First-principles data

compound & space group & functional & remark & result \\
\hline
SrMg2Cl6 & P-31m & DFT-r2SCAN & - & crystallographic density D$_x$ 2.54 g/cm^3; energy above the convex hull of competing phases 12 meV per atom; cohesive energy 3.83 eV atom⁻¹ \\
tetragonal As$_2$CsCu$_6$Ni$_2$Si$_6$Tb$_3$ & P$\bar{4}$m2, No. 115 & DFT-r2SCAN & - & K$_0$ 78 GPa \\
cubic La$_2$PbS$_4$ & Fd$\bar{3}$m, No. 227 & DFT-r2SCAN & - & formation energy -1.90 eV atom⁻¹ \\
orthorhombic ordered Mg$_{0.25}$Zn$_{2.75}$Ni$_2$Ge & Imm2, No. 44 & RPBE & +0.61 eV on another face & RPBE adsorption energy difference ΔE_H − ΔE_OH 0.26 eV \\